Calculated properties

Calculations on CsCl-type HgCe with r²SCAN yield a magnitude of the spin contribution to the cerium magnetic moment in the presence of SOC of 1.20 μB. Calculations on ScMnCe2S6 (space group R3) with r²SCAN yield a shortest Mn–S bond length of 2.53 Å, a shortest Sc–S bond length of 2.54 Å and a shortest Ce–S bond length of 2.77 Å. With r²SCAN, we obtain for Ag4PdSr (space group P-6m2) a ρλ product along the least favorable axis of 16.4 ×10⁻¹⁶ Ω m². Calculations on Au2La (space group P6/mmm) with r²SCAN yield a main component Vzz of the EFG tensor at La of 3.09 ×10²¹ V/m², an asymmetry parameter of the electric field gradient at La of 0.00, a magnitude of CQ(La) of 15.4 MHz and a highest NQR transition frequency for La of 3.30 MHz. With r2SCAN+U, we obtain for Mo2O8P (space group P212121) a Mo 4d partial density of states at the Fermi level per eV per Mo atom of 0.23, a P 3p partial density of states at the Fermi level per eV per P atom of 0.004 and an O 2p partial density of states at the Fermi level per eV per O atom of 0.033. With r2SCAN+rVV10, we obtain for AuLa4Br5 (space group C2/m) a dip position in the reflection spectrum of 520 nm and a reflectance R(λ_dip) of 13 %. With r²SCAN, we obtain for SnInAgS4 (space group Imma) a ⟨q_Bader⟩(Ag) of 0.47 e, a ⟨q_Bader⟩(In) of 1.45 e, a ⟨q_Bader⟩(Sn) of 1.68 e and a ⟨q_Bader⟩(S) of -0.90 e. Calculations on ScTiAl4 (space group F-43m) with r²SCAN yield a dNN(Al–Al) of 2.62 Å, a shortest Sc–Al bond length of 3.07 Å and a shortest Ti–Al bond length of 3.07 Å.